* rubidium copper trichloride (space group I4/mmm), (100)-oriented surface, 6.8 Å thick: DFT-LDA calculated minimum vertical band gap 0.662 eV
* alpha-cristobalite beryllium fluoride, F(i)[0] center, Be-rich environment, 48 atoms per supercell: MACE-MPA-0 (machine-learned potential) defect formation enthalpy ΔH_f 4.65 eV
* HfIn2 (space group I41/amd), (001) surface, 20.1 Å film: MS-B86bl (remark: doubtful: it includes the strain energy of another functional's geometry) surface formation energy 1.16 J m-2
* Ba8Au2P (space group C2/m), (001) surface, 14.8 Å film: MACE-MPA-0 (machine-learned potential) surface formation energy 0.22 J m-2
* ZrHg3Se2Cl6 (space group P21/c), Ga(Hg) center (site 1 of 2), 8.33% Ga doping: HSE06+D3(BJ) calculated largest spacing between adjacent energy levels near the Fermi level 2.248 eV, calculated ε(lowest unoccupied) − ε(highest occupied) 0.808 eV, total spin magnetic moment of the cell 1 Bohr magnetons, largest atomic spin magnetic moment 0.273 Bohr magnetons
* ScRhIn5 (space group P4/mmm), neutral In-on-Sc antisite, 28-atom cell, from the pure elements: HSE06 hybrid DFT (remark: doubtful: it includes the strain energy of another functional's geometry) defect formation enthalpy ΔH_f 2.65 eV
* Al2Ir (space group P-62m): r2SCAN meta-GGA cell length a 7.104 Å, cell parameter along the c axis 2.973 Å, density 9.440 g cm⁻³, ⟨d_NN⟩ 2.570 Å, smallest interatomic separation 2.512 Å
* TaH2 (space group Fm-3m), (111) surface, 10.4 Å film: r2SCAN+SOC electronic density of states near the Fermi level (within about 0.2 eV) 0.440 states/eV per atom
* Au2Sc3Mg (space group Pmc21), Sn(Mg) center, site fraction 1/4: DFT (PBEsol) substitution energy -0.37 eV
* Zn4PdPt3Ca2 (space group C222), Cu(Zn) center (site 2 of 3), site fraction 1/12: DFT (PBEsol) (remark: doubtful: it relaxed to a cell whose proportions differ from the given one's by over 8%) substitution energy 0.65 eV
* Fe3Ge (space group Pm-3m), (311) surface, 5.4 Å film: HSE06 hybrid DFT (remark: doubtful: it includes the strain energy of another functional's geometry) surface formation energy 1.90 J m-2
* Sn2RbCl5 (space group I4/mcm), Ga(Sn) center, 12.5% Ga doping: HSE06 hybrid DFT (remark: doubtful) calculated largest spacing between adjacent energy levels near the Fermi level 1.854 eV